Calculated properties

MgRh4Ga3 (Pmmm) by r2SCAN -> DOS at E$_F$ 0.18 per eV per atom
Zr$_2$Cr$_4$Zn$_3$C$_3$ (C2/c, no. 15) by r2SCAN -> DOS at E$_F$ 0.41 per eV per atom
ordered Hf$_{0.75}$Zr$_{0.25}$Al$_2$ (P3m1, no. 156) by r2SCAN -> DOS at E$_F$ 0.27 per eV per atom
Ba$_3$ScSb$_2$O$_9$ (P$\bar{3}$m1, no. 164) by r2SCAN -> DOS at E$_F$ 0.11 per eV per atom
BiIrO$_4$ (C2/c, no. 15) by r2SCAN -> DOS at E$_F$ 0.28 per eV per atom
Ta$_3$Pd$_7$Au$_2$ (I4/mmm, no. 139) by r2SCAN -> DOS at E$_F$ 0.42 per eV per atom
ordered Mg$_{0.5}$Zn$_{4.5}$Cu (P6/mmm, no. 191) by r2SCAN -> DOS at E$_F$ 0.23 per eV per atom
Ba$_2$AgIn$_4$Ga$_3$ (P$\bar{4}$m2, no. 115) by r2SCAN -> DOS at E$_F$ 0.30 per eV per atom
SrZnGa$_3$ (I4mm, no. 107) by r2SCAN -> DOS at E$_F$ 0.30 per eV per atom
CoPd$_3$In$_2$Se$_6$ (P$\bar{3}$m1, no. 164) by r2SCAN -> DOS at E$_F$ 0.20 per eV per atom
Ba2Ca3Si7 (P-62m) by r2SCAN -> DOS at E$_F$ 0.24 per eV per atom
RuCu$_3$Zn$_4$ (P4/mmm, no. 123) by r2SCAN -> DOS at E$_F$ 0.36 per eV per atom
SrAg$_2$As$_2$ (P4/nmm, no. 129) by r2SCAN -> DOS at E$_F$ 0.34 per eV per atom
Dy$_5$Ge$_3$C (P6$_3$/mcm, no. 193) by r2SCAN -> DOS at E$_F$ 0.73 per eV per atom
YPdZnSi$_2$ (I$\bar{4}$m2, no. 119) by r2SCAN -> DOS at E$_F$ 0.19 per eV per atom
Fe$_5$NiPt$_6$ (Cmmm, no. 65) by r2SCAN -> DOS at E$_F$ 0.46 per eV per atom
Zr2CdIn (Cmmm) by r2SCAN -> DOS at E$_F$ 0.69 per eV per atom
SrGaAs (Pnma, no. 62) by r2SCAN+rVV10 -> DOS at E$_F$ 0.048 per eV per atom
CaPd$_9$Sn$_2$ (P4/mmm, no. 123) by r2SCAN -> DOS at E$_F$ 0.46 per eV per atom
Ca2MgPt3Ga4 (P-4m2) by r2SCAN -> DOS at E$_F$ 0.48 per eV per atom
Sc$_2$Mn$_3$Si$_5$ (Ibam, no. 72) by r2SCAN -> DOS at E$_F$ 0.23 per eV per atom
Rb$_2$GdF$_6$ (P$\bar{6}$2m, no. 189) by r2SCAN -> DOS at E$_F$ 1.00 per eV per atom
Sc$_3$AgGa$_{12}$ (P4/mmm, no. 123) by r2SCAN -> DOS at E$_F$ 0.36 per eV per atom
SrCa2Ga3 (Cmmm) by r2SCAN -> DOS at E$_F$ 0.47 per eV per atom
Sc5TiCu6 (Immm) by r2SCAN -> DOS at E$_F$ 0.66 per eV per atom
Ti6NbZn5 (Cmmm) by r2SCAN -> DOS at E$_F$ 0.71 per eV per atom
Ba$_6$Ru$_3$O$_{14}$ (P3, no. 143) by r2SCAN -> DOS at E$_F$ 0.39 per eV per atom
CsCl-type europium sulfide by r2SCAN -> DOS at E$_F$ 0.26 per eV per atom
MgAuAl2 (Cmcm) by r2SCAN -> DOS at E$_F$ 0.31 per eV per atom
ordered CuTe$_{0.5}$S$_{0.5}$ (R3m, no. 160) by r2SCAN -> DOS at E$_F$ 0.82 per eV per atom
Y$_2$RuSi (P2$_1$/m, no. 11) by r2SCAN -> DOS at E$_F$ 0.58 per eV per atom
HfCoIn (P$\bar{6}$2m, no. 189) by r2SCAN -> DOS at E$_F$ 0.69 per eV per atom